[HSE06 hybrid DFT] Sc5SbSe4 (space group C2/m): density of states within about 0.4 eV of the Fermi level = 0.446 states/eV per atom